r2SCAN+rVV10 gives the etch step (*Ge)3GeH + NF2(g) → (*Ge)3Ge• + NHF2(g) (NF2• taking H) on slab of Ge(111) whose top-layer atoms are each capped with one H (1.25 nm² surface cell) an outward dipole moment of the cell at the TS relative to the unreacted surface of -0.16 e Å, a Hirshfeld (stockholder) charge of the reacting germanium atom in the activated complex of 0.03 e, a Hirshfeld (stockholder) charge of the reacting hydrogen atom in the activated complex of -0.03 e, a Hirshfeld (stockholder) charge of the reacting nitrogen atom in the activated complex of 0.10 e and a change in outward dipole moment per cell after the reaction step and removal of any gaseous product, relative to the surface before the step of -0.03 e Å. r2SCAN+rVV10 predicts that the etch step (*Si)SiBr3 + H(g) → *Si• + SiHBr3(g) (H• breaking the last Si-Si back bond) on slab of Si(111) whose top-layer atoms are each capped with one H (1.15 nm² surface cell) has a change in outward dipole moment per cell after the reaction step and removal of any gaseous product, relative to the surface before the step of 0.17 e Å.